Calculated properties

At the HSE06 level, In₂NiYb (Cmcm, orthorhombic) (uniaxially strained by -2% along [010]) shows a N(E) within ~0.2 eV of E_F of 0.343 states/eV per atom.